Calculated properties

With RPBE on r²SCAN geometries, we obtain for V dissolved in Al3 Nb1 (No. 139) (Δμ_i ≤ 0 and vacancy E_f ≥ 0 as the only bounds on the rich limits, no limits from other compounds) (remark: the same calculation in r2SCAN missed its lab check; this route is in doubt) a Nb-rich equilibrium activation enthalpy of diffusion via V_Al, with its most stable site as the zero of energy of 2.43 eV and a Q (V_Al mechanism, equilibrium, Al-rich, from the most stable site) of 5.22 eV.